Task: estimate the RPBE result for a (001)-oriented GeScV surface (space group I4/mmm) (remark: on (001), next to Sc).
Answer: RPBE dissociative adsorption energy of H₂ (adjacent fragments) 0.04 eV

Q: What does G0W0 from r2SCAN give for magnesium pyrosulfate (space group P1̄)?
A: The offset of the lowest direct bandgap above the fundamental bandgap in one-shot GW before excitonic corrections is 0.00 eV.

Task: estimate the r2SCAN+rVV10 result for C₁₂Ca (space group P6/mmm).
Answer: calculated VBM–CBM gap 0.00 eV
In the lab, C12Ca (simple cubic) shows a band gap of 0 eV (a metal, no gap).

Task: estimate the DFT-PBEsol result for As₃Ca₂Pd₄ (space group I4̄m2).
Answer: volume per atom 19.3 A^3/atom

Task: estimate the r2SCAN+rVV10 result for SnTi₃ (space group Pm3̄m).
Answer: elongation of the equilibrium crystal habit 1, flatness of the equilibrium crystal habit 1, average surface energy of the equilibrium crystal shape 1.708 J m-2 and formation energy at a particle size of 5 nm -0.069 eV atom⁻¹

Q: What does HSE06, as a correction to r2SCAN+rVV10 give for a (120)-oriented Gd₂O₆W surface (space group P2₁2₁2₁)?
A: The ionization energy (HSE06) is 7.79 eV and the HSE06 electron affinity of the most stable surface is 2.84 eV.

Task: estimate the DFT-r2SCAN result for Ga₇O₂₈Si₈W (space group P1).
Answer: formation energy -2.49 eV atom⁻¹

Q: What does r2SCAN+rVV10 give for barium zincate (space group P3₁21)?
A: The theoretical density is 5.88 g/cc, the energy relative to competing phases is 7 meV per atom and the cohesive energy of the solid is 4.71 eV atom⁻¹.

Task: estimate the DFT-r2SCAN result for LaLi₄P₂ (space group R3̄m).
Answer: shear elastic modulus 45 GPa and E-modulus 107 GPa

Task: estimate the DFT-HSE06 result for Mg₂Na₃S₆Sb (space group C2/m).
Answer: calculated lowest direct bandgap 2.20 eV, calculated E_g (with SOC) 2.12 eV, theoretical density 2.98 g/cc and energy relative to competing phases -2 meV per atom

Task: estimate the DFT-r2SCAN result for Y4Ru4O13F (space group Imm2).
Answer: theoretical density 6.22 g/cc and cohesive energy of the solid 6.10 eV atom⁻¹

Task: estimate the r2SCAN+U result for AlCa₃FeO₁₂Si₃ (space group Ia3̄).
Answer: compression modulus 163 GPa